First-principles data

| Formula | System | Theory | Remark | Result |
|---|---|---|---|---|
| AlO(ads) → Al(ads) + O(ads) on RuAl(100) (Al termination) | - | harmonic transition-state theory on RPBE//rev-vdW-DF2 | - | log10 of the forward rate constant in s⁻¹ (200 °C) 0.5; log10 of the forward rate constant in s⁻¹ (300 °C) 2.6; log10 of the forward rate constant in s⁻¹ (400 °C) 4.2; log10 of the backward rate constant in s⁻¹ (300 °C, per site at unit coverages) 8.5 |
| the reaction CH3CHCH3* → CH3CCH3* + H* on W(110) | - | harmonic transition-state theory on r2SCAN+rVV10//rev-vdW-DF2 | the same calculation in rev-vdW-DF2 missed its lab check on barriers | log10 of the forward rate constant in s⁻¹ (200 °C) 11.0; log10 of the forward rate constant in s⁻¹ (300 °C) 11.3; log10 of the forward rate constant in s⁻¹ (400 °C) 11.6; log10 of the backward rate constant in s⁻¹ (300 °C, per site at unit coverages) 4.3 |
| surface reaction CHC_ads → CH_ads + C_ads over Rh(211) | - | harmonic transition-state theory on optB88-vdW//rev-vdW-DF2 | the same calculation in rev-vdW-DF2 missed its lab check on barriers | log10 of the forward rate constant in s⁻¹ (200 °C) -2.4; log10 of the forward rate constant in s⁻¹ (300 °C) 0.3; log10 of the forward rate constant in s⁻¹ (400 °C) 2.3; log10 of the backward rate constant in s⁻¹ (300 °C, per site at unit coverages) 0.7 |
| SiI2CH2CHCH2* decomposition to CH2CHCH2* + SiI2* on an Ni-terminated δ-Ni2Si(100) slab with axes labelled so that b < a < c | - | harmonic transition-state theory on r2SCAN+rVV10//rev-vdW-DF2 | the same calculation in rev-vdW-DF2 missed its lab check on barriers | log10 of the forward rate constant in s⁻¹ (200 °C) 2.6; log10 of the forward rate constant in s⁻¹ (300 °C) 4.4; log10 of the forward rate constant in s⁻¹ (400 °C) 5.7 |
| the reaction CCCCC* → CCC* + C2* on Si-terminated C54-TiSi2(111) | - | harmonic transition-state theory on optB88-vdW//rev-vdW-DF2 | the same calculation in rev-vdW-DF2 missed its lab check on barriers; the surface itself rearranges; a much lower path may exist | log10 of the forward rate constant in s⁻¹ (200 °C) 0.2; log10 of the forward rate constant in s⁻¹ (300 °C) 2.6; log10 of the forward rate constant in s⁻¹ (400 °C) 4.4; log10 of the backward rate constant in s⁻¹ (300 °C, per site at unit coverages) 5.7 |
| I–Si bond cleavage in adsorbed SiI, leaving I* and Si*, on tetragonal MoSi2(112) with Si termination | - | harmonic transition-state theory on rev-vdW-DF2 | this method missed its lab check on barriers; the surface itself rearranges | log10 of the forward rate constant in s⁻¹ (200 °C) 11.3; log10 of the forward rate constant in s⁻¹ (300 °C) 11.5; log10 of the forward rate constant in s⁻¹ (400 °C) 11.5 |
| surface reaction SiFI* → SiI* + F* on the Si-terminated IrSi(011) surface (axes b < a < c) | - | harmonic transition-state theory on RPBE//rev-vdW-DF2 | - | log10 of the forward rate constant in s⁻¹ (200 °C) 7.4; log10 of the forward rate constant in s⁻¹ (300 °C) 8.3; log10 of the forward rate constant in s⁻¹ (400 °C) 8.9 |
| surface reaction CH(a) → C(a) + H(a) on the Cu(111) facet | - | harmonic transition-state theory on rev-vdW-DF2 | this method missed its lab check on barriers | log10 of the forward rate constant in s⁻¹ (200 °C) -5.6; log10 of the forward rate constant in s⁻¹ (300 °C) -2.3; log10 of the forward rate constant in s⁻¹ (400 °C) 0.0; log10 of the backward rate constant in s⁻¹ (300 °C, per site at unit coverages) 8.1 |
| reaction Al(C2H5)(acac)* → Al(acac)* + C2H5* on Al/Ni-terminated NiAl(110) | acac: acetylacetonate | harmonic transition-state theory on r2SCAN+rVV10//rev-vdW-DF2 | the same calculation in rev-vdW-DF2 missed its lab check on barriers | log10 of the forward rate constant in s⁻¹ (200 °C) 3.6; log10 of the forward rate constant in s⁻¹ (300 °C) 5.1; log10 of the forward rate constant in s⁻¹ (400 °C) 6.2; log10 of the backward rate constant in s⁻¹ (300 °C, per site at unit coverages) 10.2 |
| cleavage of SiClCH2CHCH2* into CH2CHCH2* and SiCl* on MnP-type RhSi(011) terminated by Si (axis convention b < a < c) | - | harmonic transition-state theory on RPBE//rev-vdW-DF2 | - | log10 of the forward rate constant in s⁻¹ (200 °C) 9.7; log10 of the forward rate constant in s⁻¹ (300 °C) 10.5; log10 of the forward rate constant in s⁻¹ (400 °C) 11.0; log10 of the backward rate constant in s⁻¹ (300 °C, per site at unit coverages) 7.2 |
| elementary step SiHF2* → SiHF* + F* at the Ni/Si-terminated (111) surface of NiSi | - | harmonic transition-state theory on r2SCAN+rVV10//rev-vdW-DF2 | the same calculation in rev-vdW-DF2 missed its lab check on barriers; the saddle has no imaginary mode on a rigid slab | log10 of the forward rate constant in s⁻¹ (200 °C) 7.0; log10 of the forward rate constant in s⁻¹ (300 °C) 7.9; log10 of the forward rate constant in s⁻¹ (400 °C) 8.5; log10 of the backward rate constant in s⁻¹ (300 °C, per site at unit coverages) 4.0 |
| reaction Ru(dmpd)* + H* → Ru* + Hdmpd* on Ru(10-11) | Hdmpd: 2,4-dimethyl-1,3-pentadiene, dmpd: 2,4-dimethylpentadienyl | harmonic transition-state theory on rev-vdW-DF2 | this method missed its lab check on barriers; close to its periodic image, so may depend on the cell's size; the saddle is only one stage's, and another may be higher; DFT didn't follow the whole path; an earlier saddle may be higher | log10 of the forward rate constant in s⁻¹ (200 °C, per site at unit coverages) -1.6; log10 of the forward rate constant in s⁻¹ (300 °C, per site at unit coverages) 1.0; log10 of the forward rate constant in s⁻¹ (400 °C, per site at unit coverages) 2.8; log10 of the backward rate constant in s⁻¹ (300 °C, per site at unit coverages) 6.0 |
| *NH3 + *Cl → *NH2 + *HCl on the mixed Co/Si-terminated CoSi(100) surface | - | harmonic transition-state theory on r2SCAN+rVV10//rev-vdW-DF2 | the same calculation in rev-vdW-DF2 missed its lab check on barriers; the slab's lower magnetic state isn't used | log10 of the forward rate constant in s⁻¹ (200 °C, per site at unit coverages) 1.3; log10 of the forward rate constant in s⁻¹ (300 °C, per site at unit coverages) 3.2; log10 of the forward rate constant in s⁻¹ (400 °C, per site at unit coverages) 4.6 |
| *WOCl3 → *WOCl2 + *Cl on t-WSi2(112) (tetragonal phase, Si-terminated) | - | harmonic transition-state theory on optB88-vdW//rev-vdW-DF2 | the same calculation in rev-vdW-DF2 missed its lab check on barriers; the surface itself rearranges | log10 of the forward rate constant in s⁻¹ (200 °C) 11.9; log10 of the forward rate constant in s⁻¹ (300 °C) 12.0; log10 of the forward rate constant in s⁻¹ (400 °C) 12.2 |
| reaction Ir(MeCp)* → Ir* + (MeCp)* on Ir(111) | - | harmonic transition-state theory on rev-vdW-DF2 | this method missed its lab check on barriers; DFT didn't follow the whole path | log10 of the forward rate constant in s⁻¹ (200 °C) -1.8; log10 of the forward rate constant in s⁻¹ (300 °C) 0.4; log10 of the forward rate constant in s⁻¹ (400 °C) 1.9; log10 of the backward rate constant in s⁻¹ (300 °C, per site at unit coverages) 7.9 |
| reaction Al(CH3CH(CH2)CH3)3Cl* + TiCl3* → Al(CH3CH(CH2)CH3)2Cl* + Ti(CH3CH(CH2)CH3)Cl3* on Al-terminated γ-TiAl(110) | - | harmonic transition-state theory on rev-vdW-DF2 | this method missed its lab check on barriers | log10 of the forward rate constant in s⁻¹ (200 °C, per site at unit coverages) 5.5; log10 of the forward rate constant in s⁻¹ (300 °C, per site at unit coverages) 6.7; log10 of the forward rate constant in s⁻¹ (400 °C, per site at unit coverages) 7.5; log10 of the backward rate constant in s⁻¹ (300 °C, per site at unit coverages) 2.1 |
| reaction Mo(cyclo[CCHCHCHCH])CpCl2* → MoCpCl2* + cyclo[CCHCHCHCH]* on Mo(110) | - | harmonic transition-state theory on rev-vdW-DF2 | this method missed its lab check on barriers | log10 of the forward rate constant in s⁻¹ (200 °C) 2.3; log10 of the forward rate constant in s⁻¹ (300 °C) 4.1; log10 of the forward rate constant in s⁻¹ (400 °C) 5.4; log10 of the backward rate constant in s⁻¹ (300 °C, per site at unit coverages) 8.9 |
| reaction Ru(chd)(CO)3* → Ru(CO)3* + chd* on Ru/Si-terminated CsCl-type RuSi(110) | chd: 1,3-cyclohexadiene | harmonic transition-state theory on optB88-vdW//rev-vdW-DF2 | the same calculation in rev-vdW-DF2 missed its lab check on barriers; the path may rise further; only an estimate, as no saddle converged | log10 of the forward rate constant in s⁻¹ (200 °C) 8.8; log10 of the forward rate constant in s⁻¹ (300 °C) 9.4; log10 of the forward rate constant in s⁻¹ (400 °C) 9.8; log10 of the backward rate constant in s⁻¹ (300 °C, per site at unit coverages) -5.5; log10 of the reaction probability per collision from the gas (300 °C) -2.0 |
| elementary step CH2NH2* → CH2NH* + H* at the Al/Co-terminated (110) surface of CoAl | - | harmonic transition-state theory on rev-vdW-DF2 | this method missed its lab check on barriers | log10 of the forward rate constant in s⁻¹ (200 °C) 5.7; log10 of the forward rate constant in s⁻¹ (300 °C) 7.0; log10 of the forward rate constant in s⁻¹ (400 °C) 7.9; log10 of the backward rate constant in s⁻¹ (300 °C, per site at unit coverages) -1.4 |
| surface reaction CH3NC(CH3)NCH2* + O* ⟶ CH3NC(CH3)NCH* + OH* on the Co(0001) slab | - | harmonic transition-state theory on RPBE//rev-vdW-DF2 | - | log10 of the forward rate constant in s⁻¹ (200 °C, per site at unit coverages) 3.5; log10 of the forward rate constant in s⁻¹ (300 °C, per site at unit coverages) 5.2; log10 of the forward rate constant in s⁻¹ (400 °C, per site at unit coverages) 6.4; log10 of the backward rate constant in s⁻¹ (300 °C, per site at unit coverages) 5.7 |
| MoO(OH)Br2* → MoOBr2* + OH* on Si-terminated Mo3Si(110) | - | harmonic transition-state theory on optB88-vdW//rev-vdW-DF2 | the same calculation in rev-vdW-DF2 missed its lab check on barriers | log10 of the forward rate constant in s⁻¹ (200 °C) 9.8; log10 of the forward rate constant in s⁻¹ (300 °C) 10.4; log10 of the forward rate constant in s⁻¹ (400 °C) 10.8; log10 of the backward rate constant in s⁻¹ (300 °C, per site at unit coverages) 8.7 |
| transfer of one H atom from adsorbed cyclo[CH(SiH)CHCHCHCH] to the surface, giving cyclo[CH(Si)CHCHCHCH]*, on the silicon-terminated (111) facet of CoSi2 | - | harmonic transition-state theory on RPBE//rev-vdW-DF2 | - | log10 of the forward rate constant in s⁻¹ (200 °C) 2.4; log10 of the forward rate constant in s⁻¹ (300 °C) 4.2; log10 of the forward rate constant in s⁻¹ (400 °C) 5.5; log10 of the backward rate constant in s⁻¹ (300 °C, per site at unit coverages) 0.4 |
| the reaction cyclo[CH(SiI2)CHCHCHCH]* → cyclo[CH(SiI)CHCHCHCH]* + I* on Si-terminated NiSi2(111) | - | harmonic transition-state theory on optB88-vdW//rev-vdW-DF2 | the same calculation in rev-vdW-DF2 missed its lab check on barriers | log10 of the forward rate constant in s⁻¹ (200 °C) 7.2; log10 of the forward rate constant in s⁻¹ (300 °C) 8.2; log10 of the forward rate constant in s⁻¹ (400 °C) 8.9; log10 of the backward rate constant in s⁻¹ (300 °C, per site at unit coverages) 7.8 |
| reaction Ni(acac)* + O* → Ni(CH3C(O)CHC(CH2)O)* + OH* on Ni(111) | acac: acetylacetonate | harmonic transition-state theory on r2SCAN+rVV10//rev-vdW-DF2 | the same calculation in rev-vdW-DF2 missed its lab check on barriers; the barrier may be too low, as DFT didn't follow the whole path | log10 of the forward rate constant in s⁻¹ (200 °C, per site at unit coverages) 6.4; log10 of the forward rate constant in s⁻¹ (300 °C, per site at unit coverages) 7.3; log10 of the forward rate constant in s⁻¹ (400 °C, per site at unit coverages) 8.0; log10 of the backward rate constant in s⁻¹ (300 °C, per site at unit coverages) 4.5 |